Task: estimate the PET-MAD-S 1.6 (machine-learned potential) result for Cu7S5SeTe [R3m] (at 12 GPa).
Answer: V/N 17 A^3/atom

Q: What does r2SCAN give for La2CdO4 [Cmce]?
A: The median energy of optical transitions is 8.152 eV.